DFT results

DFT (PBEsol) predicts that GaIn5P4Sb2 (#25) (-1.6% biaxial strain in the (010) plane) has an average volume per atom of 26.7 Å³/atom.

vdW-DF3-opt1 predicts that NiAg8 (#139) has a density of states within about 0.2 eV of the Fermi energy of 0.332 states/eV per atom.